Calculated properties

Si(001)/SiO₂ interface, Si dangling bond (backed by three Si, a centre of the Pb family) near the interface, 0.9 Å into the Si from interface 1, total charge -1, reaction: Si-H + H in a bond of the channel → bare Si + H2 by r2SCAN + harmonic transition-state theory (remark: one path at one site in one model; the bonds that change differ from those named; the reactants have a lower arrangement; only H's modes are counted, with one too many at the saddle; no tunnelling; the same calculation in HSE06 missed its lab check) → kinetic isotope effect on the forward rate, hydrogen over deuterium (at 125 °C) 1.8, kinetic isotope effect on the forward rate, hydrogen over deuterium (at 400 °C) 1.4